Relaxed structures from a DFT study of interstitial H at the P core of the 30° Shockley partial in InP (F-43m)

They can include metastable forms and reference structures, such as a clean host or a free molecule. Learned potentials proposed many of the starting structures, and made any amorphous part.

The defect in the dipole's cell (HIn288P288, charge -1), relaxed in r2SCAN:
577
Lattice="22.3452 -20.4671 0.9988 21.172 20.4671 -0.9253 0 0 16.707" pbc="T T T"
P 13.005 9.785 -0.413
In 27.552 7.218 -0.254
P 27.518 9.773 -0.252
In 15.433 10.626 -0.279
In 29.914 10.641 -0.334
P 17.895 6.384 -0.236
P 25.146 6.374 -0.197
In 20.314 7.225 -0.196
P 20.286 9.78 -0.208
In 22.7 10.628 -0.201
P 15.466 13.188 -0.25
P 22.702 13.184 -0.158
In 17.89 14.038 -0.169
In 25.11 14.036 -0.19
P 17.959 16.595 -0.073
P 25.133 16.59 -0.105
In 15.866 0.435 0.017
In 22.955 0.415 0.018
In 20.38 17.466 -0.047
P 13.531 -0.493 0.089
In 27.997 -2.98 0.23
In 13.559 -3.047 0.283
P 32.977 -3.741 0.366
In 11.186 -6.577 0.499
In 32.951 -6.322 0.478
P 11.237 -4.063 0.502
P 8.743 -7.286 0.63
In 6.354 -3.008 0.75
In 35.418 -2.929 0.85
P 6.389 -0.446 0.894
In 4.057 0.469 1.013
P 42.933 -0.443 1.119
In 40.548 0.425 1.178
P 4.406 3.006 1.25
P 35.623 -0.397 1.285
In 6.864 3.828 1.312
P 6.921 6.39 1.418
In 35.928 3.882 1.527
P 9.979 -0.643 1.608
P 35.973 6.432 1.573
In 9.36 7.208 1.6
P 11.894 2.922 1.692
P 33.522 3.125 1.693
In 31.148 7.286 1.707
P 31.134 9.83 1.739
In 11.796 10.672 1.656
In 14.305 3.821 1.827
P 14.246 6.381 1.752
P 28.764 6.385 1.83
In 16.67 7.226 1.844
P 16.656 9.785 1.819
In 26.318 10.629 1.843
P 19.19 2.976 1.941
In 28.827 3.825 1.889
P 21.529 6.378 1.899
In 23.94 7.225 1.892
P 23.909 9.781 1.884
In 19.076 10.631 1.88
P 19.095 13.189 1.921
P 26.313 13.184 1.883
In 21.511 14.044 1.941
P 31.266 -0.454 1.977
P 26.428 2.97 1.955
In 21.6 3.823 1.961
P 21.566 16.601 2.034
In 23.978 17.471 2.009
P 24.179 -0.441 2.109
In 12.256 0.405 2.081
In 19.363 0.426 2.118
In 26.578 0.416 2.07
P 16.972 -0.431 2.159
P 19.522 -17.483 2.304
In 21.927 -16.616 2.258
P 22.002 -14.058 2.34
In 24.418 -13.205 2.345
In 21.997 -6.392 2.339
P 21.931 -3.837 2.263
In 17.11 -2.985 2.291
In 24.343 -2.992 2.267
In 33.511 0.658 2.335
In 17.202 -13.194 2.404
P 17.204 -10.641 2.435
P 24.444 -10.646 2.372
In 19.612 -9.794 2.38
In 26.865 -9.802 2.416
P 19.587 -7.239 2.363
P 26.856 -7.243 2.381
In 14.76 -6.412 2.445
P 14.724 -3.86 2.395
P 29.233 -3.838 2.352
In 31.654 -2.952 2.39
In 29.28 -6.395 2.455
In 9.978 -3.105 2.479
P 31.727 -10.682 2.55
In 12.382 -9.83 2.573
P 12.369 -7.286 2.617
P 34.164 -7.219 2.595
In 7.543 -6.429 2.728
In 36.599 -6.401 2.826
P 7.568 -3.881 2.787
In 7.826 0.417 2.82
P 36.659 -3.842 2.921
In 39.106 -3.011 3.024
P 2.955 -0.437 3.11
In 0.574 0.437 3.168
P 39.367 -0.463 3.252
In 36.978 0.369 3.36
P 8.145 2.927 3.376
P 37.098 2.953 3.579
In 10.605 3.738 3.726
P 10.585 6.322 3.707
In 34.775 7.275 3.675
In 32.381 3.987 3.809
P 32.346 6.516 3.801
In 13.004 7.215 3.823
P 13.009 9.79 3.764
In 29.928 10.665 3.839
P 17.894 6.379 3.944
In 27.558 7.239 3.92
P 27.527 9.794 3.924
In 15.435 10.637 3.898
P 15.46 13.201 3.927
P 15.539 2.976 3.952
P 30.037 2.968 3.964
In 17.959 3.821 4.014
In 25.217 3.823 4.035
P 25.153 6.38 3.978
In 20.312 7.224 3.982
P 20.292 9.783 3.968
In 22.707 10.636 3.977
P 22.722 13.194 4.017
In 17.886 14.042 4.012
In 25.133 14.055 3.986
In 30.125 0.388 4.105
P 22.815 2.971 4.059
P 17.951 16.599 4.117
P 25.194 16.614 4.064
In 20.374 17.465 4.135
P 27.735 -0.451 4.194
P 20.577 -0.435 4.206
In 15.697 0.429 4.205
In 22.971 0.419 4.186
P 23.128 -17.472 4.339
In 25.551 -16.61 4.346
In 20.715 -2.987 4.344
P 13.289 -0.443 4.263
In 18.315 -16.63 4.404
P 25.629 -14.052 4.433
In 20.797 -13.209 4.436
P 23.21 -7.242 4.435
P 18.314 -3.838 4.383
P 25.566 -3.844 4.375
In 27.985 -2.994 4.416
P 18.39 -14.067 4.48
In 28.056 -13.208 4.498
P 20.815 -10.649 4.466
P 28.092 -10.644 4.512
In 16 -9.795 4.533
In 23.228 -9.8 4.458
P 15.973 -7.244 4.528
In 18.375 -6.391 4.451
In 25.629 -6.399 4.459
P 32.991 -3.73 4.54
In 13.478 -2.995 4.454
P 13.6 -10.648 4.642
In 30.521 -9.796 4.621
P 30.534 -7.222 4.562
In 11.127 -6.365 4.674
In 32.955 -6.314 4.655
P 11.073 -3.794 4.671
P 8.739 -7.253 4.807
In 6.436 -2.984 4.915
In 35.457 -2.973 5.022
P 6.702 -0.428 4.992
In 4.284 0.431 5.138
In 33.594 0.653 5.133
P 42.891 -0.442 5.309
In 40.5 0.425 5.382
P 4.445 2.987 5.412
P 35.837 -0.475 5.491
In 6.892 3.811 5.464
P 6.935 6.38 5.576
In 35.953 3.893 5.682
P 35.98 6.44 5.746
In 9.368 7.206 5.773
In 11.797 10.673 5.833
P 11.864 2.92 5.873
P 33.565 3.103 5.865
P 14.241 6.371 5.933
In 31.142 7.304 5.906
P 31.13 9.846 5.92
In 14.281 3.804 6.014
In 28.816 3.834 6.03
P 28.76 6.393 6.002
In 16.663 7.222 6.019
P 16.656 9.783 5.993
In 26.318 10.633 6.022
P 19.188 2.976 6.12
P 26.42 2.971 6.128
In 21.599 3.821 6.139
P 21.529 6.377 6.076
In 23.941 7.225 6.067
P 23.91 9.781 6.061
In 19.078 10.63 6.054
P 19.103 13.188 6.093
P 26.315 13.187 6.066
In 21.519 14.048 6.112
P 31.47 -0.383 6.18
P 21.588 16.605 6.2
In 24.004 17.479 6.169
P 16.95 -0.43 6.288
P 24.152 -0.445 6.295
In 12.017 0.382 6.333
In 19.345 0.423 6.267
In 26.54 0.417 6.267
In 21.925 -16.618 6.435
P 21.926 -3.838 6.444
In 24.337 -2.994 6.448
P 19.514 -17.483 6.48
P 22.003 -14.059 6.516
In 24.418 -13.202 6.522
P 24.449 -10.643 6.547
P 19.583 -7.237 6.542
In 21.993 -6.393 6.518
P 14.686 -3.842 6.544
P 29.261 -3.816 6.526
In 17.08 -2.983 6.453
In 17.208 -13.189 6.579
P 17.205 -10.636 6.615
In 19.612 -9.791 6.558
In 26.871 -9.795 6.592
P 26.868 -7.234 6.557
In 14.748 -6.394 6.61
In 29.293 -6.379 6.631
In 31.683 -2.907 6.567
P 31.731 -10.684 6.726
In 12.372 -9.797 6.721
P 12.348 -7.248 6.732
P 34.164 -7.218 6.772
In 9.932 -2.951 6.844
In 7.544 -6.416 6.916
In 36.598 -6.404 7.016
P 7.559 -3.875 6.996
P 36.649 -3.847 7.128
In 39.089 -2.996 7.21
P 3.031 -0.426 7.212
In 7.847 0.421 7.162
In 0.633 0.432 7.295
P 39.31 -0.444 7.467
P 10.076 -0.564 7.575
In 36.92 0.451 7.609
P 8.094 2.969 7.574
P 37.101 3.005 7.765
In 34.763 7.28 7.844
In 10.56 3.732 7.897
P 10.58 6.321 7.888
P 13.009 9.79 7.941
In 32.366 3.904 7.955
P 32.354 6.457 7.965
In 12.997 7.214 7.998
In 29.914 10.659 8.019
P 15.546 2.965 8.129
P 30 3 8.128
P 17.894 6.383 8.12
In 27.553 7.224 8.099
P 20.29 9.783 8.146
P 27.52 9.78 8.102
In 15.437 10.63 8.074
P 15.471 13.192 8.104
In 30.179 0.453 8.209
P 22.814 2.968 8.238
In 17.955 3.827 8.19
In 25.219 3.82 8.215
P 25.146 6.375 8.157
In 20.312 7.226 8.158
In 22.704 10.634 8.153
P 22.713 13.192 8.196
In 17.895 14.041 8.183
In 25.122 14.052 8.163
P 27.786 -0.435 8.339
P 17.97 16.598 8.279
P 25.167 16.609 8.25
In 20.395 17.467 8.302
P 13.424 -0.455 8.403
P 20.541 -0.434 8.381
In 15.783 0.416 8.393
In 22.942 0.414 8.369
P 23.143 -17.476 8.506
In 25.568 -16.62 8.504
P 25.578 -3.838 8.547
In 20.696 -2.986 8.517
In 18.331 -16.62 8.586
P 25.636 -14.06 8.601
In 20.802 -13.206 8.612
P 20.821 -10.647 8.64
In 23.234 -9.798 8.634
P 23.217 -7.24 8.609
In 18.36 -6.387 8.625
In 25.635 -6.394 8.633
P 18.291 -3.832 8.55
In 13.492 -2.996 8.65
In 27.998 -2.98 8.584
P 18.395 -14.06 8.656
In 28.065 -13.219 8.659
P 28.093 -10.652 8.685
In 15.986 -9.791 8.706
P 15.954 -7.236 8.698
P 30.532 -7.228 8.74
P 32.978 -3.742 8.719
P 13.579 -10.633 8.802
In 30.521 -9.802 8.797
In 32.952 -6.322 8.833
In 11.166 -6.474 8.867
P 11.144 -3.954 8.864
P 8.742 -7.269 8.986
In 6.396 -2.971 9.099
In 35.419 -2.929 9.203
P 6.526 -0.41 9.222
In 4.159 0.445 9.352
P 42.96 -0.442 9.457
In 40.569 0.423 9.524
P 35.62 -0.398 9.637
P 4.415 2.997 9.602
In 6.86 3.84 9.644
P 6.923 6.4 9.765
In 35.928 3.883 9.875
P 35.972 6.434 9.914
P 11.86 2.914 10.041
P 33.522 3.125 10.044
In 9.365 7.202 9.953
In 11.797 10.671 10.011
P 14.237 6.368 10.107
In 31.148 7.288 10.059
P 31.132 9.832 10.089
In 14.28 3.803 10.181
In 28.827 3.826 10.241
P 28.764 6.385 10.182
In 16.661 7.218 10.197
In 23.935 7.22 10.245
P 16.654 9.78 10.173
P 23.903 9.776 10.239
In 19.074 10.629 10.232
In 26.311 10.622 10.197
P 26.3 13.174 10.241
P 31.265 -0.455 10.329
P 19.183 2.973 10.296
P 26.428 2.969 10.307
In 21.594 3.819 10.315
P 21.524 6.374 10.253
P 19.096 13.188 10.274
In 21.512 14.045 10.291
In 12.161 0.387 10.433
In 26.577 0.415 10.419
P 21.574 16.603 10.387
In 23.988 17.474 10.357
P 16.952 -0.431 10.515
P 24.178 -0.442 10.454
In 19.345 0.423 10.469
In 21.939 -16.621 10.606
P 21.929 -3.838 10.608
In 17.087 -2.983 10.641
In 24.341 -2.993 10.617
P 19.531 -17.484 10.655
P 22.008 -14.062 10.69
In 24.425 -13.211 10.693
P 24.447 -10.651 10.723
In 19.611 -9.793 10.729
P 19.585 -7.238 10.707
P 26.858 -7.247 10.733
In 21.995 -6.392 10.688
P 14.694 -3.844 10.742
P 29.234 -3.839 10.705
In 31.654 -2.952 10.743
In 33.509 0.659 10.686
In 17.201 -13.194 10.753
P 17.204 -10.64 10.78
In 26.868 -9.806 10.765
In 14.749 -6.397 10.798
In 29.28 -6.396 10.808
P 31.73 -10.686 10.906
In 12.377 -9.817 10.916
P 34.166 -7.219 10.949
P 12.359 -7.272 10.96
In 9.952 -3.159 10.967
In 7.529 -6.447 11.087
In 36.601 -6.401 11.179
P 7.536 -3.905 11.16
P 36.661 -3.842 11.273
P 9.977 -0.628 11.254
In 7.688 0.46 11.33
In 39.109 -3.011 11.373
P 2.989 -0.432 11.445
In 0.598 0.432 11.507
P 39.37 -0.462 11.593
In 36.98 0.37 11.707
P 8.083 2.97 11.749
P 37.099 2.955 11.927
In 34.776 7.266 12.019
In 10.565 3.705 12.077
P 10.577 6.299 12.068
P 13.005 9.78 12.118
In 32.381 3.985 12.16
P 32.346 6.512 12.151
In 12.993 7.202 12.175
In 29.926 10.648 12.193
P 15.529 2.959 12.305
P 30.036 2.966 12.316
P 17.887 6.372 12.297
P 25.151 6.376 12.331
In 20.306 7.219 12.336
In 27.556 7.232 12.272
P 20.285 9.777 12.322
P 27.524 9.786 12.277
In 15.43 10.631 12.25
In 22.7 10.629 12.33
P 15.457 13.196 12.28
In 25.121 14.046 12.342
P 22.816 2.969 12.41
In 17.948 3.814 12.368
In 25.217 3.82 12.388
P 22.711 13.188 12.372
In 17.883 14.039 12.364
P 25.172 16.605 12.43
P 27.734 -0.452 12.545
P 20.585 -0.438 12.546
In 22.977 0.417 12.533
In 30.124 0.386 12.457
P 17.946 16.597 12.469
In 20.368 17.465 12.482
In 15.703 0.41 12.586
P 23.131 -17.475 12.693
In 25.553 -16.614 12.693
P 18.317 -3.843 12.721
P 25.565 -3.846 12.725
In 20.717 -2.99 12.69
H 10.232 -0.615 12.656
P 13.299 -0.437 12.671
In 18.318 -16.631 12.752
P 18.39 -14.068 12.828
P 25.63 -14.054 12.785
In 20.798 -13.21 12.783
In 28.056 -13.207 12.847
P 20.814 -10.65 12.815
In 23.228 -9.801 12.808
P 23.21 -7.243 12.784
In 18.378 -6.395 12.799
In 25.628 -6.402 12.81
In 13.492 -2.985 12.831
In 27.984 -2.995 12.767
P 28.091 -10.643 12.866
In 16.001 -9.801 12.879
P 15.977 -7.25 12.867
P 30.534 -7.223 12.916
P 32.991 -3.73 12.893
P 13.603 -10.66 12.975
In 30.521 -9.798 12.974
In 32.955 -6.314 13.008
In 11.149 -6.433 13.065
P 11.116 -3.881 13.109
P 8.741 -7.272 13.162
In 6.412 -3.005 13.283
In 35.458 -2.972 13.374
P 6.59 -0.441 13.453
In 4.197 0.437 13.545
In 33.594 0.651 13.484
P 42.887 -0.441 13.642
In 40.496 0.425 13.725
P 35.839 -0.474 13.839
P 4.419 2.992 13.78
In 6.858 3.836 13.834
P 6.922 6.396 13.944
In 35.953 3.89 14.032
P 35.98 6.438 14.096
In 9.362 7.202 14.126
P 11.834 2.871 14.249
P 33.565 3.101 14.218
In 11.795 10.67 14.185
P 14.227 6.35 14.286
In 31.141 7.29 14.26
P 16.647 9.772 14.346
P 31.132 9.83 14.274
In 14.267 3.781 14.363
In 28.816 3.828 14.383
P 21.528 6.375 14.428
P 28.758 6.386 14.355
In 16.653 7.209 14.372
In 23.94 7.22 14.419
P 23.904 9.775 14.414
In 19.069 10.621 14.408
In 26.313 10.619 14.374
P 19.092 13.18 14.447
P 26.302 13.172 14.419
P 31.47 -0.383 14.533
P 19.194 2.974 14.469
P 26.419 2.968 14.481
In 21.603 3.821 14.49
In 21.506 14.04 14.466
In 23.972 17.472 14.527
P 17.003 -0.443 14.635
P 24.153 -0.446 14.646
In 19.385 0.424 14.618
In 26.542 0.414 14.62
P 21.563 16.598 14.556
P 19.511 -17.482 14.833
In 21.921 -16.617 14.785
P 21.928 -3.84 14.793
In 17.115 -2.994 14.807
In 24.339 -2.996 14.798
In 12.133 0.374 14.845
P 22 -14.058 14.868
In 17.208 -13.192 14.93
In 24.416 -13.2 14.871
P 24.446 -10.641 14.9
In 19.612 -9.794 14.909
In 26.869 -9.796 14.946
P 19.585 -7.239 14.892
P 26.866 -7.234 14.911
In 21.995 -6.395 14.869
P 14.73 -3.871 14.886
P 29.26 -3.815 14.879
In 31.683 -2.908 14.92
P 17.205 -10.639 14.964
In 14.771 -6.422 14.962
In 29.291 -6.378 14.983
P 31.728 -10.687 15.081
In 12.388 -9.86 15.075
P 12.388 -7.323 15.091
P 34.162 -7.221 15.125
In 7.534 -6.455 15.266
In 9.94 -3.127 15.272
In 36.596 -6.405 15.368
P 7.531 -3.91 15.361
P 36.647 -3.848 15.481
In 39.085 -2.996 15.562
P 2.95 -0.433 15.592
In 7.672 0.441 15.606
In 0.571 0.438 15.656
P 39.309 -0.443 15.815
P 8.084 2.964 15.933
In 36.918 0.451 15.96
P 9.938 -0.639 16.065
P 37.098 3.006 16.119
P 10.573 6.316 16.244
In 34.768 7.262 16.204
In 10.563 3.732 16.271
In 32.366 3.898 16.31
P 32.355 6.451 16.32
In 12.994 7.21 16.352
P 15.556 2.97 16.477
P 29.999 2.998 16.483
In 17.968 3.831 16.539
In 30.178 0.451 16.563
P 22.817 2.968 16.591
In 25.221 3.819 16.568
P 20.558 -0.435 16.739
P 27.785 -0.435 16.694
P 23.124 -17.472 16.864
In 18.328 -16.619 16.939
In 25.547 -16.607 16.865
P 18.31 -3.84 16.909
P 25.576 -3.837 16.901
In 20.712 -2.987 16.872
P 18.393 -14.059 17.01
P 25.626 -14.05 16.958
In 20.8 -13.205 16.965
In 28.055 -13.213 17.026
P 20.818 -10.646 16.995
P 28.089 -10.648 17.043
In 23.232 -9.797 16.988
P 23.216 -7.239 16.963
In 18.372 -6.395 16.982
In 25.634 -6.393 16.987
In 15.992 -9.804 17.062
In 30.518 -9.8 17.149
P 15.969 -7.25 17.056
P 30.53 -7.226 17.092
P 13.588 -10.655 17.17
